1. CrCo2GaC (space group P4/mmm), neutral C vacancy, 30-atom cell: GGA-PBEsol D(E) averaged from about 0.4 eV below to about 0.4 eV above E<sub>F</sub> 0.834 states/eV per atom, spin polarization near the Fermi level -16.61 %, total spin magnetic moment of the cell 18.65 Bohr magnetons, maximum site-projected spin moment 1.581 Bohr magnetons
2. monoclinic TaNb<sub>4</sub>Se<sub>2</sub>S<sub>2</sub> (space group #12): r²SCAN D(E) averaged from about 0.4 eV below to about 0.4 eV above E<sub>F</sub> 0.492 states/eV per atom
3. tetragonal Ir<sub>8</sub>Pt intermetallic (space group #139), neutral iridium vacancy (next to 11 Ir and 1 Pt), periodic cell with 27 atoms: SG4 D(E) averaged from about 0.4 eV below to about 0.4 eV above E<sub>F</sub> 1.033 states/eV per atom
4. cubic ordered Hf<sub>0.5</sub>Ti<sub>0.5</sub>Zn (space group #225), neutral hafnium vacancy, periodic cell with 32 atoms: r²SCAN D(E) averaged from about 0.4 eV below to about 0.4 eV above E<sub>F</sub> 0.697 states/eV per atom